DFT results

At the DFT-PBE level, a neutral Cd-on-Mg antisite (site 2 of 3) in Mg6CdZnO8 in P4/mmm (32-atom cell, from the pure elements) shows a formation energy E_f of 4.36 eV. According to PBE+D4, Al2CuAgO4(11-20) surface in P-6m2 (5.8 Å film) (remark: doubtful: it includes the strain energy of another functional's geometry) has a γ_surf of 1.48 J/m^2. At the DFT (LDA) level, iron orthosilicate spinel shows a N(E) within ~0.4 eV of EF of 0.419 states/eV per atom, an electron spin polarization in an energy window around EF of -88.60 % and a max. atomic spin moment ms of 3.523 μB. Measurements on Fe2SiO4 (Pnma) find an ordered moment of 4 μB (for Fe, 4.2 K, Fe I site). At the optB86b-vdW level, Na2Au2PbGe in Cm shows a N(E) within ~0.4 eV of EF of 0.288 states/eV per atom. At the DFT-HSE06 level, Ga2Al3P5 in I-4m2 shows a calculated electronic band gap of 2.32 eV. According to DFT-PBE, gadolinium nitride in Fm-3m has a net magnetization of 3.50 Bohr magnetons per atom. Experimentally, it has a saturation moment per atom of 3.3 μB (0 K). According to DFT-PBE, the (111) surface of L12 PdCu3 in Pm-3m (8.4 Å film) has a vacuum work function of 4.82 eV. According to PET-OMat-S (machine-learned potential), the (100) surface of InGaAl2N4 in I-4 (6.8 Å film) has a γ_surf of 2.42 J/m^2. According to DFT-PBE, ZrTaMo in Cmmm has a unit-cell parameter a of 4.946 Å, a lattice constant b of 13.85 Å, a lattice parameter c of 3.297 Å, a crystallographic density Dx of 10.82 g cm⁻³, a mean nearest-neighbour distance of 2.720 Å and a shortest interatomic distance d_min of 2.653 Å. According to DFT-PBEsol, SnHf3Si2Ge2O16 in Pmm2 has an average bond length from Hf to its 6 closest atoms of 2.051 Å. According to PW91, dinickel phosphide in P-62m has a N(E) within ~0.4 eV of EF of 0.563 states/eV per atom. At the DFT-HSE06 level, an atomically thin sheet of P-copper tungsten sulfide (2 layers) shows an ionisation energy of 6.45 eV.